Calculated properties

compound  space group  case  method  remark  result
MgZn₄STe₄  I4̄m2  -  DFT-LDA  -  theoretical smallest direct gap 1.230 eV
BaCa3S4  Cmmm  -  DFT (PBEsol)  -  shear modulus (Hill average) 35.18 GPa; Young's modulus (Hill average) 87.44 GPa; Poisson's ratio (Hill average) 0.243; longitudinal speed of sound in a polycrystal 5.661 km/s; transverse speed of sound in a polycrystal 3.299 km/s
KHgBr₃  Pm3̄m  -  r2SCAN meta-GGA  -  Poisson's ratio (Hill average) 0.356; longitudinal speed of sound in a polycrystal 2.928 km/s; transverse speed of sound in a polycrystal 1.383 km/s; elastic Debye temperature 142.7 K
BaSrScSbO₆  R3  at the lattice parameters of BaSrScBiO₆  HSE06 hybrid DFT  doubtful  hole mass (harmonic mean over directions) 1.383 m_e